Simulation summary

Calculations on Cs8Sb2O9 (P-1) with PBE yield a crystal density of 4.48 g/cc, an energy above the lowest-energy combination of other phases of 10 meV atom⁻¹ and a cohesive energy of 3.51 eV atom⁻¹.

Calculations on RaAu2 (P6/mmm) with PBE yield a crystal density of 11.15 g/cc, a cohesive energy of 3.16 eV atom⁻¹ and a N(EF) of 0.31 per eV per atom.